First-principles data

Within PET-MAD-S 1.6 (machine-learned potential), MgIr4 [I4/m] is found to have a bulk elastic modulus of 204 GPa.